Computed values

Compound; Symmetry; Theory; Remark; Volume [Å³/atom]
Al1 Ga1 In1 P3; Cmc2_1, no. 36; r2SCAN+D3(BJ); -; 21.7
Al1 Li1 S2; I-42d, no. 122; HSEsol; -; 19.3
Al3 As3 B1 N1; P1, no. 1; r²SCAN; -; 17.3
FrNa2Bi; Pmmn; r2SCAN+D3(BJ)-ATM+SOC; -; 41.0
Ba2 O4 Pb1 Sr1; Cmmm, no. 65; r²SCAN; -; 19.4
La2 O12 W3; C2/c, no. 15; r²SCAN; -; 15.2
Mg1 Zn1 Zr4; P4/mmm, no. 123; r²SCAN; doubtful: it relaxed to a cell whose proportions differ from the given one's by over 8%; 21.9
Ca2 O3 Sr1; P-3m1, no. 164; rigid-ion Morse (force field); -; 14.6
Ge9 Ru8 Si3; P1, no. 1; GGA-PBEsol; -; 14.7
Au1 Pd1 Zr4; P4/mmm, no. 123; rMS-RPBEl; -; 20.6
Al6 Ni1; R-3, no. 148; PET-OMat-S (machine-learned potential); -; 15.1
CoNi; R-3m; MEAM (force field); -; 11.0
Cs1 Se2 V1; C2/c, no. 15; r²SCAN; -; 35.0
Cd4 Hg1 S1 Te4; I-4, no. 82; GGA-PBEsol; -; 32.1
Cu1 Ir1 Sr1 Zn1; R3m, no. 160; PET-MAD-S 1.6 (machine-learned potential); -; 21.2
As2 Ca3 P1 S3 Y3; Cm, no. 8; PET-MAD-S 1.6 (machine-learned potential); -; 24.1
Al1 As6 Ga3 In6 P4; Pm, no. 6; MACE-MPA-0 (machine-learned potential); -; 26.1
Ba1 O6 Ru1 Sr1 Ti1; F-43m, no. 216; HSE03; -; 12.3
Hg1 S4 Sn1 Zn2; P-42m, no. 111; DFT-LDA; -; 23.0
A15 Mo3Ge; Pm-3n; r²SCAN; -; 15.1
Al3 As1 In2 P4; Imm2, no. 44; GGA-PBEsol; -; 22.7
Na2MoWIn4F12; I4/mmm; GGA-PBEsol; doubtful: the cells may be in different spin or electronic states, so their differences needn't come from the stated change; 15.6
Ag7 Ba3 In2; R-3m, no. 166; PET-OMat-S (machine-learned potential); -; 26.9
As3 In6 P2 Sb1; Pmm2, no. 25; GGA-PBEsol; -; 28.2